{"formula": "kappa-Fe3AlC", "sg": "Pm-3m", "xc": "GGA-PBE", "remark": "doubtful: it includes the strain energy of another functional's geometry", "formation energy [eV per atom]": -0.14}
{"formula": "Nb2Re2S3Se5", "sg": "P3m1, trigonal", "xc": "PBE+D3(BJ)", "formation energy [eV per atom]": -0.59}
{"formula": "HfZr2GeO8", "sg": "P-4m2, tetragonal", "xc": "GGA-PBE", "formation energy [eV per atom]": -2.86}
{"formula": "VNiSi", "sg": "F-43m, cubic", "xc": "PET-OMat-S (machine-learned potential)", "formation energy [eV per atom]": -0.36}
{"formula": "Na2SiMoO6", "sg": "R-3, rhombohedral", "xc": "LAK", "remark": "doubtful: it includes the strain energy of another functional's geometry", "formation energy [eV per atom]": -2.37}
{"formula": "SrTi2ZrO6", "sg": "P4/mmm, tetragonal", "xc": "GGA-PBEsol", "formation energy [eV per atom]": -2.91}
{"formula": "Y3Sc4N7", "sg": "R-3m, rhombohedral", "case": "R-3m ordering, 43% unlike pairs", "xc": "PET-MAD-S 1.6 (machine-learned potential)", "formation energy [eV per atom]": -2.07}
{"formula": "W3ReS4Se4", "sg": "P3m1, trigonal", "xc": "PBE+D3(BJ)", "formation energy [eV per atom]": -0.63}
{"formula": "Sr2SnTiO6", "sg": "Pmm2, orthorhombic", "xc": "PW91", "formation energy [eV per atom]": -2.77}
{"formula": "tetragonal WO3", "sg": "P4/ncc", "xc": "revTPSS", "remark": "doubtful: it includes the strain energy of another functional's geometry", "formation energy [eV per atom]": -1.96, "experimental value": "WO3 (α): formation enthalpy -842.9 kJ/mol (298 K)"}
{"formula": "PbSiC2", "sg": "I-42d, tetragonal", "xc": "MS2", "remark": "doubtful: it includes the strain energy of another functional's geometry", "formation energy [eV per atom]": 0.64}
{"formula": "Al2PAs", "sg": "R3m", "xc": "MS2", "formation energy [eV per atom]": -0.68}
{"formula": "Li4NbO4", "sg": "I4/m, tetragonal", "xc": "revTPSS", "remark": "doubtful: it includes the strain energy of another functional's geometry", "formation energy [eV per atom]": -2.06}
{"formula": "TaW2Ge3Si3", "sg": "I4mm, tetragonal", "xc": "r²SCAN", "formation energy [eV per atom]": -0.12}
{"formula": "alpha-NaS", "sg": "P-62m, hexagonal", "xc": "PBE+D3(BJ)", "formation energy [eV per atom]": -0.97, "experimental value": "formation enthalpy -48.1 kcal/mol (298 K)"}
{"formula": "YCu3Se3", "sg": "R-3, rhombohedral", "xc": "GGA-PBEsol", "formation energy [eV per atom]": -0.75}
{"formula": "Hf2SSeTe2", "sg": "P3m1, trigonal", "xc": "MS2", "remark": "doubtful: it includes the strain energy of another functional's geometry", "formation energy [eV per atom]": -1.16}
{"formula": "BaSrRu2O6", "sg": "P4/mmm, tetragonal", "xc": "MACE-MPA-0 (machine-learned potential)", "formation energy [eV per atom]": -1.88}
{"formula": "Sn3S4Se2", "sg": "P-3m1, trigonal", "xc": "r²SCAN", "remark": "doubtful: it includes the strain energy of another functional's geometry", "formation energy [eV per atom]": -0.45}
{"formula": "Sb2S3", "sg": "C2/m, monoclinic", "xc": "PBE+D3(BJ)", "formation energy [eV per atom]": -0.34, "experimental value": "Sb2S3 (amorphous, orange): formation enthalpy -36 kcal/mol (298 K)"}
{"formula": "NaAlSi", "sg": "P4/nmm", "xc": "SevenNet-l3i5 (machine-learned potential)", "formation energy [eV per atom]": -0.12}
{"formula": "Mn2FePtNi4", "sg": "Pmm2", "xc": "GGA-PBE", "remark": "doubtful: it includes the strain energy of another functional's geometry", "formation energy [eV per atom]": -0.10}
{"formula": "Ca2TiGeO6", "sg": "P4/mmm, tetragonal", "xc": "GGA-PBE", "remark": "doubtful: it includes the strain energy of another functional's geometry", "formation energy [eV per atom]": -2.60}
{"formula": "ZrGa", "sg": "Pnma, orthorhombic", "xc": "PET-MAD-S 1.6 (machine-learned potential)", "formation energy [eV per atom]": -0.74}
{"formula": "NaFe3Si2", "sg": "Imma, orthorhombic", "xc": "GGA-PBE", "formation energy [eV per atom]": -0.08}
{"formula": "Ba2SnTiO6", "sg": "Fm-3m, cubic", "xc": "GGA-PBEsol", "formation energy [eV per atom]": -2.75}
{"formula": "ErCo2Zn2", "sg": "P4/nmm, tetragonal", "xc": "GGA-PBE", "formation energy [eV per atom]": -0.11}
{"formula": "Pb2CdH6", "sg": "I4/mmm, tetragonal", "xc": "rev-vdW-DF2", "formation energy [eV per atom]": 0.46}
{"formula": "Bi2Sb4Se2Te7", "sg": "Cm, monoclinic", "xc": "PBE+D3(BJ)", "formation energy [eV per atom]": -0.18}
{"formula": "Ba2NbSnO6", "sg": "P4/mmm", "xc": "r²SCAN", "remark": "doubtful: it includes the strain energy of another functional's geometry", "formation energy [eV per atom]": -2.74}
{"formula": "CaCdGe", "sg": "P-62m, hexagonal", "xc": "r²SCAN", "remark": "doubtful: it includes the strain energy of another functional's geometry", "formation energy [eV per atom]": -0.56}
{"formula": "Pt3RhAl4", "sg": "R3", "xc": "GGA-PBEsol", "formation energy [eV per atom]": -1.02}